Computed values

When tetragonal ordered InTe0.5Se0.5 [P4/mmm, No. 123] is calculated with DFT (PBEsol), the energy of formation is -0.15 eV/atom.
When orthorhombic TaVS5 [Cmmm, No. 65] is calculated with DFT-LDA (remark: doubtful: it includes the strain energy of another functional's geometry), the energy of formation is -0.45 eV/atom.
When trigonal SnSeTe [P3m1, No. 156] is calculated with DFT (PBE) (remark: doubtful: it includes the strain energy of another functional's geometry), the energy of formation is -0.15 eV/atom.
When orthorhombic ordered In0.5Ga0.5Te [I222, No. 23] is calculated with rSCAN (remark: doubtful: it includes the strain energy of another functional's geometry), the energy of formation is -0.30 eV/atom.
When trigonal CdSiCTe [P3m1, No. 156] is calculated with DFT (PBEsol), the energy of formation is 0.68 eV/atom.
When RuPt2NiSi4 [Pm] is calculated with DFT (PBEsol), the energy of formation is -0.71 eV/atom.
We ran SCAN on trigonal ZrNb2N3 [P-3m1, No. 164] (remark: doubtful: it includes the strain energy of another functional's geometry) and found that its energy of formation is -1.42 eV/atom.
When orthorhombic FeCoPdRu [Pmmm, No. 47] is calculated with DFT (PBEsol), the energy of formation is 0.18 eV/atom.
We ran AM05 on tetragonal CaZn2Si2 [P4/nmm, No. 129] and found that its energy of formation is -0.29 eV/atom.
When cubic ordered Rb0.75Na0.25LiS [P-43m, No. 215] is calculated with r2SCAN meta-GGA (remark: doubtful: it includes the strain energy of another functional's geometry), the energy of formation is -1.06 eV/atom.
When rhombohedral ordered K0.5Li0.5NbO3 [R3, No. 146] is calculated with PW91 (remark: doubtful: it includes the strain energy of another functional's geometry), the energy of formation is -2.59 eV/atom.
When hexagonal GeZnSeTe [P-6m2, No. 187] is calculated with MACE-MPA-0 (machine-learned potential) (remark: doubtful: it includes the strain energy of another functional's geometry), the energy of formation is -0.12 eV/atom.